Calculated properties

crystal	case	theory	remark	result
β-Si3N4(0001) with a mixed termination of 6.0 NH2 nm⁻² and 6.0 NH nm⁻²	etch step (*N)2(*NH)Ti(NH2) + HF(g) + H2O(g) → (*N)2(*NH)TiF + H2O(g) + NH3(g) (HF replacing NH2, with H2O as the proton's relay; Ti in place of the reacting Si atom), 1.50 nm² supercell	HSE06-D3(BJ)//r²SCAN+rVV10	r2SCAN+rVV10 missed its lab check on barriers	activation barrier (from the adsorbed state) 0.10 eV; transition-state energy (relative to the separated reactants) -1.17 eV; reverse barrier (from an intermediate) 0.79 eV; overall barrier (largest rise from any state to a later one, desorption included) 0.75 eV
α-cristobalite SiO2(101) surface with a single-silanol density of 4.9 nm⁻²	reaction O-SiMe2(NMe2)* + H2O → O-SiMe(NMe2)(OH)* + CH4 (co-reactant's ligand exchange; following O-H* + SiMe2(NMe2)2 → O-SiMe2(NMe2)* + HNMe2; the grafted Si is bonded to one O of the surface), surface cell area 1.63 nm²	rev-vdW-DF2//r²SCAN+rVV10	r2SCAN+rVV10 missed its lab check on barriers; a higher saddle may lie on the way	activation barrier (from the adsorbed state) 2.28 eV; transition-state energy (relative to the separated reactants) 1.59 eV; reverse barrier (from the adsorbed products) 2.73 eV
hydroxylated m-HfO2(-111) (2.3 terminal OH nm⁻², 2.3 bridging OH nm⁻²)	reaction O-H* + Hf(OiPr)4 → O-Hf(OiPr)3* + iPrOH (first ligand exchange), surface cell area 1.31 nm²	r²SCAN+rVV10	this method missed its lab check on barriers	activation barrier (from the adsorbed state) 0.63 eV; transition-state energy (relative to the separated reactants) -3.51 eV; reverse barrier (from the adsorbed products) 0.07 eV; overall barrier (largest rise from any state to a later one, desorption included) 0.88 eV
otherwise H-covered Si(001)-2×1	reaction Ge2H6(g) → Ge2H5* + H* (dissociative adsorption) at the two atoms of one dimer (bare Si and bare Si), 2.36 nm² cell	HSE06-D3(BJ)//r²SCAN+rVV10 with a ωB97M-V cluster correction	r2SCAN+rVV10 missed its lab check on barriers	activation barrier (from the adsorbed state) 0.35 eV; transition-state energy (relative to the separated reactants) -0.25 eV; reverse barrier 2.55 eV; overall barrier (largest rise from any state to a later one) 0.35 eV